{"compound": "gaseous SbMe2(NiPr2)", "system": "name: (diisopropylamido)dimethylantimony", "method": "binary-encounter-Bethe (BEB) theory on G0W0 levels//ωB97X-D3(BJ)", "remark": "not checked against measurements", "total ionisation cross section σ_ion for 8 eV electrons [Å²]": 0.0560, "total ionisation cross section σ_ion for 10 eV electrons [Å²]": 0.830, "total ionisation cross section σ_ion for 12 eV electrons [Å²]": 2.02, "total ionisation cross section σ_ion for 15 eV electrons [Å²]": 5.41, "total ionisation cross section σ_ion for 20 eV electrons [Å²]": 12.9, "total ionisation cross section σ_ion for 30 eV electrons [Å²]": 23.2}
{"compound": "gaseous RhCp(C2H4)", "system": "name: (cyclopentadienyl)(ethylene)rhodium", "method": "binary-encounter-Bethe (BEB) theory on G0W0 levels//ωB97X-D3(BJ)", "remark": "not checked against measurements", "total ionisation cross section σ_ion for 8 eV electrons [Å²]": 0.284, "total ionisation cross section σ_ion for 10 eV electrons [Å²]": 1.48, "total ionisation cross section σ_ion for 12 eV electrons [Å²]": 3.25, "total ionisation cross section σ_ion for 15 eV electrons [Å²]": 6.34, "total ionisation cross section σ_ion for 20 eV electrons [Å²]": 11.8, "total ionisation cross section σ_ion for 30 eV electrons [Å²]": 19.3}
{"compound": "gaseous Pt(MeCp)Me", "system": "name: methyl(methylcyclopentadienyl)platinum", "method": "binary-encounter-Bethe (BEB) theory on G0W0 levels//ωB97X-D3(BJ)", "remark": "not checked against measurements; a ground state's spin is unsure", "total ionisation cross section σ_ion for 8 eV electrons [Å²]": 0.122, "total ionisation cross section σ_ion for 10 eV electrons [Å²]": 1.24, "total ionisation cross section σ_ion for 12 eV electrons [Å²]": 2.98, "total ionisation cross section σ_ion for 15 eV electrons [Å²]": 6.19, "total ionisation cross section σ_ion for 20 eV electrons [Å²]": 12.0, "total ionisation cross section σ_ion for 30 eV electrons [Å²]": 20.0}
{"compound": "gaseous HfMeCl2", "system": "name: dichloro(methyl)hafnium", "method": "binary-encounter-Bethe (BEB) theory on G0W0 levels//ωB97X-D3(BJ)", "remark": "not checked against measurements", "total ionisation cross section σ_ion for 8 eV electrons [Å²]": 0.0537, "total ionisation cross section σ_ion for 10 eV electrons [Å²]": 0.347, "total ionisation cross section σ_ion for 12 eV electrons [Å²]": 0.782, "total ionisation cross section σ_ion for 15 eV electrons [Å²]": 2.90, "total ionisation cross section σ_ion for 20 eV electrons [Å²]": 6.66, "total ionisation cross section σ_ion for 30 eV electrons [Å²]": 11.3}
{"compound": "gaseous Rh(NMe2)3", "system": "name: tris(dimethylamido)rhodium", "method": "binary-encounter-Bethe (BEB) theory on Hartree-Fock orbitals with an ωB97M-V threshold", "remark": "not checked against measurements", "total ionisation cross section σ_ion for 8 eV electrons [Å²]": 0.225}
{"compound": "gaseous Hf(OEt)", "system": "name: ethoxohafnium", "method": "binary-encounter-Bethe (BEB) theory on Hartree-Fock orbitals with an ωB97M-V threshold", "remark": "not checked against measurements; its ionization threshold is unsure", "total ionisation cross section σ_ion for 8 eV electrons [Å²]": 1.35, "total ionisation cross section σ_ion for 10 eV electrons [Å²]": 2.87, "total ionisation cross section σ_ion for 12 eV electrons [Å²]": 4.04, "total ionisation cross section σ_ion for 15 eV electrons [Å²]": 5.63}
{"compound": "gaseous Cu(acac)(CNMe)", "system": "name: (acetylacetonato)(methyl isocyanide)copper", "method": "binary-encounter-Bethe (BEB) theory on Hartree-Fock orbitals with an ωB97M-V threshold", "remark": "not checked against measurements; its ionization threshold is unsure", "total ionisation cross section σ_ion for 8 eV electrons [Å²]": 0.0560}
{"compound": "gaseous GaMeEt", "system": "name: ethyl(methyl)gallium", "method": "binary-encounter-Bethe (BEB) theory on G0W0 levels//ωB97X-D3(BJ)", "remark": "not checked against measurements", "total ionisation cross section σ_ion for 8 eV electrons [Å²]": 0.173, "total ionisation cross section σ_ion for 10 eV electrons [Å²]": 0.590, "total ionisation cross section σ_ion for 12 eV electrons [Å²]": 1.16, "total ionisation cross section σ_ion for 15 eV electrons [Å²]": 2.55, "total ionisation cross section σ_ion for 20 eV electrons [Å²]": 5.57, "total ionisation cross section σ_ion for 30 eV electrons [Å²]": 9.60}
{"compound": "gaseous Rh(C5Me5)(CO)", "system": "name: carbonyl(pentamethylcyclopentadienyl)rhodium", "method": "binary-encounter-Bethe (BEB) theory on G0W0 levels//ωB97X-D3(BJ)", "remark": "not checked against measurements; a ground state's spin is unsure", "total ionisation cross section σ_ion for 8 eV electrons [Å²]": 0.653, "total ionisation cross section σ_ion for 10 eV electrons [Å²]": 2.15, "total ionisation cross section σ_ion for 12 eV electrons [Å²]": 3.93, "total ionisation cross section σ_ion for 15 eV electrons [Å²]": 7.58, "total ionisation cross section σ_ion for 20 eV electrons [Å²]": 15.6, "total ionisation cross section σ_ion for 30 eV electrons [Å²]": 27.0}